Simulation summary

At the r²SCAN level, triclinic BaCs2O2 [P-1, triclinic] shows a density of 4.839 g/cm³, a mean distance to the nearest neighbour of 2.662 Å, a lattice constant a of 7.718 Å, a lattice constant b of 8.314 Å, a lattice constant c of 10.46 Å and a mean distance from the Ba site to its 3 nearest neighbours of 2.560 Å. According to r²SCAN, trigonal HfSc2Sr3O9 [P-3m1, trigonal] has a density of 5.370 g/cm³, a mean distance to the nearest neighbour of 2.214 Å, a lattice constant a of 5.813 Å, a lattice constant c of 7.134 Å and a mean distance from the Sr site to its 12 nearest neighbours of 2.909 Å. According to r²SCAN, monoclinic Ga8AsP3Sb4 [C2, monoclinic] has a density of 5.135 g/cm³, a mean distance to the nearest neighbour of 2.450 Å, a lattice constant a of 8.238 Å, a lattice constant b of 11.55 Å, a lattice constant c of 8.240 Å and a β of the conventional cell of 90.00 °. According to r²SCAN, monoclinic TiZrN2 [Cm, monoclinic] has a density of 6.404 g/cm³, a mean distance to the nearest neighbour of 2.161 Å, a lattice constant a of 10.83 Å, a lattice constant b of 6.274 Å, a lattice constant c of 5.409 Å and a β of the conventional cell of 109.4 °. At the r²SCAN level, K2SnH5F [I4mm] shows a density of 2.625 g/cm³, a mean distance to the nearest neighbour of 2.089 Å, a lattice constant a of 5.620 Å, a lattice constant c of 8.851 Å and a mean distance from the K site to its 12 nearest neighbours of 2.925 Å. At the HSE06 level, Y3Ga3In2N8 [P2/m] shows a density of 6.782 g/cm³, a mean distance to the nearest neighbour of 2.132 Å, a lattice constant a of 5.614 Å, a lattice constant b of 3.291 Å, a lattice constant c of 10.98 Å and a β of the conventional cell of 99.39 °. According to r²SCAN, tetragonal CuHgTa [P4/nmm, tetragonal] has a density of 14.23 g/cm³, a mean distance to the nearest neighbour of 2.777 Å, a lattice constant a of 2.863 Å, a lattice constant c of 12.67 Å and a mean distance from the Hg site to its 12 nearest neighbours of 3.028 Å. At the r²SCAN+rVV10 level, monoclinic C6Cl4Se6Ru2 [C2/m, monoclinic] (pressurized to 2 GPa) shows a density of 3.401 g/cm³, a mean distance to the nearest neighbour of 1.857 Å and a mean distance from the Se site to its first shell of neighbours of 1.663 Å. Experiment gives KrF2 (tetragonal) at ambient pressure a density of 3.24 g/cm³ (298 K). According to r²SCAN+D3(BJ), cubic krypton difluoride [Fm-3m, cubic] (pressurized to 4 GPa) has a density of 4.082 g/cm³, a mean distance to the nearest neighbour of 2.525 Å and a shortest distance from Kr to another atom of 2.525 Å. According to r²SCAN, cubic RhKCs2Cl6 [Fm-3m, cubic] has a density of 3.420 g/cm³, a mean distance to the nearest neighbour of 2.699 Å, a lattice constant a of 10.64 Å and a mean distance from the K site to its 6 nearest neighbours of 2.967 Å. At the PBEsol level, orthorhombic PtWTiSi3 [Amm2, orthorhombic] shows a density of 9.920 g/cm³, a mean distance to the nearest neighbour of 2.526 Å, a lattice constant a of 3.262 Å, a lattice constant b of 4.075 Å, a lattice constant c of 12.87 Å and a mean distance from the W site to its 14 nearest neighbours of 2.831 Å. At the PBEsol level, trigonal Ga2SbP3 [P3m1, trigonal] shows a density of 4.335 g/cm³, a mean distance to the nearest neighbour of 2.417 Å, a lattice constant a of 3.828 Å, a lattice constant c of 21.38 Å and a mean distance from the Sb site to its 4 nearest neighbours of 2.711 Å. At the r²SCAN level, monoclinic HgIn4Se3 [P2/c, monoclinic] shows a density of 7.179 g/cm³, a mean distance to the nearest neighbour of 2.916 Å, a lattice constant a of 7.319 Å, a lattice constant b of 8.434 Å, a lattice constant c of 7.116 Å and a β of the conventional cell of 109.2 °. At the PBEsol level, cubic TiCuCaH6 [F-43m, cubic] shows a density of 2.747 g/cm³, a mean distance to the nearest neighbour of 1.854 Å, a lattice constant a of 7.249 Å and a mean distance from the Ca site to its 12 nearest neighbours of 2.564 Å. According to PBEsol, cubic SbIr7 [Fm-3m, cubic] has a density of 20.77 g/cm³, a mean distance to the nearest neighbour of 2.747 Å, a lattice constant a of 7.770 Å and a mean distance from the Sb site to its 12 nearest neighbours of 2.747 Å. Measurements on unstrained CoFe (wairauite, Pm-3m) find a density of 8.2 g/cm³. At the PBEsol level, B2 CoFe [Pm-3m] (+1.5% biaxial strain in the (110) plane) shows a density of 8.530 g/cm³, a mean distance to the nearest neighbour of 2.419 Å, a shortest distance from Co to its first shell of neighbours of 2.419 Å, a longest distance from Co to its first shell of neighbours of 2.460 Å and a strain normal to the (110) plane of -1.097 %.